Compound  Case  Theory  Remark  Δ_rH(298 K) [eV]
the reaction Mo(PhMe)2(g) + 6 CH3CH2OH(g) → Mo(s) + 6 CH3CHO(g) + 7 C2H4(g)  -  CCSD(T) with measured sublimation enthalpies  -  5.56
the reaction Ru(EtCp)(dmpd)(g) + 7 N2H4(g) → Ru(s) + 14 HCN(g) + 17 H2(g)  dmpd: 2,4-dimethylpentadienyl  CCSD(T) with measured sublimation enthalpies  -  10.69
MoO2Cl2(g) + 4 SiHCl3(g) + 3 H2(g) → MoSi2(s) + 2 SiCl3OH(g) + 8 HCl(g)  -  ωB97M(2) with measured sublimation enthalpies and rev-vdW-DF2's formation energy of the solid  the same calculation in ωB97M-V missed its lab check  0.85
reaction 2 Rh(acac)(CO)2(g) + 9 AlH(CH3)2(g) → Rh2Al9(s) + 2 CH3CCC(CH3)O(g) + 8 C2H2(g) + 6 CO(g) + 49/2 H2(g)  acac: acetylacetonate  CCSD(T) with measured sublimation enthalpies and rev-vdW-DF2's formation energy of the solid  -  20.31
reaction IrCl(CO)3(g) + 1/2 SiH4(g) → Ir(s) + 1/2 SiCl2(g) + 3 CO(g) + H2(g)  -  CCSD(T) with measured sublimation enthalpies  -  1.27
reaction Rh(cod)Cp(g) + 26 H2O(g) → Rh(s) + 13 CO2(g) + 69/2 H2(g)  cod: 1,5-cyclooctadiene  ωB97M-V with measured sublimation enthalpies  this method missed its lab check  10.38
the reaction Ir(acac)(CO)2(g) + [Al(N(CH3)2)3]2(g) → IrAl(s) + Al(N(CH3)2)2(acac)(g) + 2 HN(CH3)2(g) + 2 CH3NCH2(g) + 2 CO(g)  acac: acetylacetonate  ωB97M-V with measured sublimation enthalpies and rev-vdW-DF2's formation energy of the solid  this method missed its lab check  2.20
the reaction TaCl5(g) + 3/2 [AlCl3]2(g) + 7 H2(g) → Al3Ta(s) + 14 HCl(g)  -  ωB97M(2) with measured sublimation enthalpies and rev-vdW-DF2's formation energy of the solid  the same calculation in ωB97M-V missed its lab check  13.71
reaction NbCp(CO)4(g) + 2 SiCl4(g) + 29/6 H2(g) → NbSi2(s) + 5/3 CH3CCH(g) + 4 CO(g) + 8 HCl(g)  -  CCSD(T) with measured sublimation enthalpies and rev-vdW-DF2's formation energy of the solid  -  8.28
the reaction IrH(PF3)4(g) + SiHCl3(g) + 1/2 H2(g) → IrSi(s) + 4 PF3(g) + 3 HCl(g)  -  ωB97M(2) with measured sublimation enthalpies and rev-vdW-DF2's formation energy of the solid  the same calculation in ωB97M-V missed its lab check  3.95
reaction Ti(CH3)2Cp2(g) + 2 SiCl4(g) + 8 H2(g) → TiSi2(s) + 6 C2H4(g) + 8 HCl(g)  -  CCSD(T) with measured sublimation enthalpies and rev-vdW-DF2's formation energy of the solid  -  6.78
reaction 2 Ru(Me-amd)2(CO)2(g) + 3 SiH4(g) → Ru2Si3(s) + 6 C2H4(g) + 4 HCN(g) + 4 CO(g) + 4 H2(g) + 4 NH3(g)  Me-amd: N,N'-dimethylacetamidinate  ωB97M-V with measured sublimation enthalpies and rev-vdW-DF2's formation energy of the solid  this method missed its lab check  3.78